## ScTaN in P4/nmm
r2SCAN results
density: 9.65 g cm⁻³
energy above the convex hull of competing phases: 48 meV per atom
cohesive energy (E_coh): 7.00 eV per atom
electronic density of states at the Fermi level N(EF): 0.46 per eV per atom

## Rb2CaO2 in Ibam
r2SCAN results
density: 3.64 g cm⁻³
energy above the convex hull of competing phases: 62 meV per atom
cohesive energy (E_coh): 3.71 eV per atom

## Sc2SnO in P3121
r2SCAN results
density: 4.46 g cm⁻³
energy above the convex hull of competing phases: 84 meV per atom
cohesive energy (E_coh): 5.49 eV per atom
electronic density of states at the Fermi level N(EF): 0.06 per eV per atom

## Os2As2TeSe in P21
r2SCAN+rVV10 results
density: 10.76 g cm⁻³
energy above the convex hull of competing phases: 94 meV per atom
cohesive energy (E_coh): 4.92 eV per atom

## RaAc5Sb2Te4 in P4/mmm
r2SCAN+rVV10 results
density: 7.51 g cm⁻³
energy above the convex hull of competing phases: 30 meV per atom
cohesive energy (E_coh): 4.76 eV per atom
electronic density of states at the Fermi level N(EF): 0.38 per eV per atom

## SrNd2Ga2O7 in Cmcm
r2SCAN results
density: 6.95 g cm⁻³
energy above the convex hull of competing phases: 10 meV per atom

## BaCaIr4 in P-3m1
r2SCAN results
density: 13.78 g cm⁻³
energy above the convex hull of competing phases: 156 meV per atom
cohesive energy (E_coh): 5.73 eV per atom
electronic density of states at the Fermi level N(EF): 0.79 per eV per atom

## La29As24Te4Se3 in I4/mmm
r2SCAN+rVV10 results
density: 6.13 g cm⁻³
energy above the convex hull of competing phases: 51 meV per atom
cohesive energy (E_coh): 5.41 eV per atom
electronic density of states at the Fermi level N(EF): 0.19 per eV per atom

## PbGd8O13 in P21/m
r2SCAN results
density: 8.60 g cm⁻³
cohesive energy (E_coh): 6.72 eV per atom

## CoNiBe2 in Fm-3m
r2SCAN results
density: 6.60 g cm⁻³
energy above the convex hull of competing phases: -4 meV per atom
cohesive energy (E_coh): 4.58 eV per atom
electronic density of states at the Fermi level N(EF): 0.33 per eV per atom

## La3AsS2 in I4/mmm
r2SCAN results
density: 5.70 g cm⁻³
energy above the convex hull of competing phases: 12 meV per atom
cohesive energy (E_coh): 5.67 eV per atom
electronic density of states at the Fermi level N(EF): 0.44 per eV per atom

## U3V2O11(SeO4)3 in C2
r2SCAN+rVV10 results
density: 5.02 g cm⁻³
energy above the convex hull of competing phases: 30 meV per atom
cohesive energy (E_coh): 5.33 eV per atom

## Zn2ScGaO5 in P63/mmc
r2SCAN results
density: 5.27 g cm⁻³
energy above the convex hull of competing phases: 28 meV per atom
cohesive energy (E_coh): 5.04 eV per atom

## Lu2Tc3In in P63/mmc
r2SCAN results
density: 11.17 g cm⁻³
energy above the convex hull of competing phases: 47 meV per atom
cohesive energy (E_coh): 5.26 eV per atom
electronic density of states at the Fermi level N(EF): 0.54 per eV per atom

## Ca3CdSe3S in Pm-3m
r2SCAN results
density: 4.22 g cm⁻³
energy above the convex hull of competing phases: 50 meV per atom
cohesive energy (E_coh): 4.15 eV per atom

## BaLa3W8Si8C4 in P4/mmm
r2SCAN results
density: 9.56 g cm⁻³
energy above the convex hull of competing phases: 48 meV per atom
cohesive energy (E_coh): 6.40 eV per atom
electronic density of states at the Fermi level N(EF): 0.37 per eV per atom